At the r2SCANh level, perrierite-type Sr4Ti5Si4O22 [C2/m, monoclinic] shows a high-frequency relative permittivity of 3.79, a min ω_opt(Γ) of 78 cm⁻¹ and a highest Γ-point phonon frequency including LO–TO splitting of 1163 cm⁻¹. At the DFT-r2SCAN level, MgAlO(BO3) [Pnma, orthorhombic] shows a high-frequency relative permittivity of 2.86, a min ω_opt(Γ) of 119 cm⁻¹ and a highest Γ-point phonon frequency including LO–TO splitting of 1532 cm⁻¹. At the DFT-HSE06 level, Ho3ScO6 [R-3, rhombohedral] shows a high-frequency relative permittivity of 3.65, a min ω_opt(Γ) of 88 cm⁻¹ and a highest Γ-point phonon frequency including LO–TO splitting of 651 cm⁻¹. According to HSEsol, Ba4SbCl5 [Immm] has a high-frequency relative permittivity of 3.69, a min ω_opt(Γ) of 42 cm⁻¹ and a highest Γ-point phonon frequency including LO–TO splitting of 193 cm⁻¹. According to DFT-r2SCAN, Ag2SiTe2Se [Cmc21, orthorhombic] has a high-frequency relative permittivity of 9.71. At the DFT-HSE06 level, C-type erbium pyrosilicate shows a high-frequency relative permittivity of 2.95, a min ω_opt(Γ) of 90 cm⁻¹ and a highest Γ-point phonon frequency including LO–TO splitting of 1165 cm⁻¹. According to HSE06, on the structure from r2SCAN+U, CaCuGe2O6 [C2/c] has a high-frequency relative permittivity of 3.43. According to r2SCANh, Li5TaO5 [C2/m, monoclinic] has a high-frequency relative permittivity of 3.27, a min ω_opt(Γ) of 119 cm⁻¹ and a highest Γ-point phonon frequency including LO–TO splitting of 841 cm⁻¹.